DFT results

ZnCd2HgS4 (P-42m) by GLLB-SC -> me* 0.14 m₀
Mg3BN3 (P4/mmm), +2.4% uniaxial strain along [110] by DFT (r2SCAN) -> total energy per atom referenced to zero strain 2.487 meV per atom, applied uniaxial stress (σ > 0 for tension) 3.167 GPa
Zr4SeS3 (I4mm) by hybrid DFT (HSE06) -> compression modulus 109 GPa
Co2CaO6 (P-31m) by DFT (r2SCAN) -> average volume per atom 11.2 Å³ per atom